According to r²SCAN+rVV10, HfSi2(021) [Cmcm] on top of Ga2AsP(112) [P-4m2] [zincblende (110)] has a shortest nearest-neighbour distance across the interface of 2.18 angstrom and an interface dipole potential of 0.37 eV.

According to r²SCAN+rVV10, Cr(100) [Im-3m] on top of Cu2HgSiTe4(001) [I-42m] has a shortest nearest-neighbour distance across the interface of 2.62 angstrom and an interface dipole potential of -1.10 eV.

At the r²SCAN+rVV10 level, Cu2SnTe3(010) [Imm2] on top of SiC(110) [F-43m] shows a shortest nearest-neighbour distance across the interface of 1.93 angstrom and an interface dipole potential of 0.10 eV.

According to r²SCAN+rVV10, NbAu2(11-20) [P6/mmm] on top of GaN(110) [F-43m] has a shortest nearest-neighbour distance across the interface of 1.95 angstrom and an interface dipole potential of 0.47 eV.

At the r²SCAN+rVV10 level, YSi2(10-10) [P6/mmm] on top of CoAsS(010) [Pca2_1] shows a shortest nearest-neighbour distance across the interface of 2.28 angstrom and an interface dipole potential of -0.70 eV.

According to r²SCAN+rVV10, Imma NiFe2O4(100) [spinel (110)] on I4mm Pb2ZrTiO6(100) [perovskite (110)] has a shortest nearest-neighbour distance across the interface of 1.87 angstrom.

At the r²SCAN+rVV10 level, PdTe(10-10) [P6_3/mmc] on top of Bi2MgO6(110) [P4_2/mnm] shows a shortest nearest-neighbour distance across the interface of 1.95 angstrom and an interface dipole potential of -1.84 eV.

According to r²SCAN+rVV10, WSi2(101) [I4/mmm] on top of ZrCoBi(110) [F-43m] has a shortest nearest-neighbour distance across the interface of 2.20 angstrom and an interface dipole potential of 1.23 eV.

At the r²SCAN+rVV10 level, ScSe(100) [Fm-3m] on top of CaCd2As2(0001) [P-3m1] shows a shortest nearest-neighbour distance across the interface of 2.82 angstrom and an interface dipole potential of -0.32 eV.

At the r²SCAN+rVV10 level, P-62m TaN(10-11) on P-4m2 Si3Ge(112) [diamond structure (110)] shows a shortest nearest-neighbour distance across the interface of 1.77 angstrom and an interface dipole potential of -0.68 eV.

At the r²SCAN+rVV10 level, I4/mmm Hf3Te2(001) on P42/nmc HfO2(001) shows a shortest nearest-neighbour distance across the interface of 3.45 angstrom and an interface dipole potential of -0.85 eV.

According to r²SCAN+rVV10, LaMg2(100) [Fd-3m] on top of Cu2ZnSiTe4(001) [I-42m] has a shortest nearest-neighbour distance across the interface of 2.73 angstrom and an interface dipole potential of -1.12 eV.

According to r²SCAN+rVV10, Cr(110) [Im-3m] on top of TiS2(0001) [P-3m1] has a shortest nearest-neighbour distance across the interface of 2.28 angstrom and an interface dipole potential of -1.22 eV.

At the r²SCAN+rVV10 level, Cr(100) [Im-3m] on top of InSb(100) [F-43m] shows a shortest nearest-neighbour distance across the interface of 2.63 angstrom and an interface dipole potential of -0.17 eV.

According to r²SCAN+rVV10, LuPd(110) [Pm-3m] on top of InSbS3(001) [Pnma] has a shortest nearest-neighbour distance across the interface of 2.48 angstrom and an interface dipole potential of -1.00 eV.

According to r²SCAN+rVV10, Si(111) [Fd-3m] on top of MgGeO3(11-1) [C2/c] has a shortest nearest-neighbour distance across the interface of 1.72 angstrom.

At the r²SCAN+rVV10 level, Sn(100) [I4_1/amd] on top of Ta2O5(100) [C2/c] shows a shortest nearest-neighbour distance across the interface of 2.74 angstrom and an interface dipole potential of -0.38 eV.

According to r²SCAN+rVV10, NdGa2(10-12) [P6/mmm] on top of BaHCl(001) [P4/nmm] has a shortest nearest-neighbour distance across the interface of 2.84 angstrom and an interface dipole potential of 0.88 eV.

According to r²SCAN+rVV10, Nb2C(100) [Pnma] on top of ZnO(10-10) [P6_3mc] has a shortest nearest-neighbour distance across the interface of 1.97 angstrom and an interface dipole potential of -1.21 eV.

At the r²SCAN+rVV10 level, NdSb(100) [Fm-3m] on top of TmOI(001) [P4/nmm] shows a shortest nearest-neighbour distance across the interface of 3.79 angstrom and an interface dipole potential of 0.34 eV.

According to r²SCAN+rVV10, Cmcm ZrSi2(001) on R-3c In5Cl9(01-12) has a shortest nearest-neighbour distance across the interface of 2.35 angstrom and an interface dipole potential of -0.75 eV.

At the r²SCAN+rVV10 level, 4H SiC(11-20) on top of PdF4(100) [Fdd2] shows a shortest nearest-neighbour distance across the interface of 1.43 angstrom.

According to r²SCAN+rVV10, Fd-3m Pd13Te3(110) on F-43m CdSe(110) has a shortest nearest-neighbour distance across the interface of 2.46 angstrom and an interface dipole potential of 0.22 eV.

According to r²SCAN+rVV10, P6422 TaSi2(10-10) on Cc Cu2SiSe3(010) has a shortest nearest-neighbour distance across the interface of 2.28 angstrom and an interface dipole potential of -1.07 eV.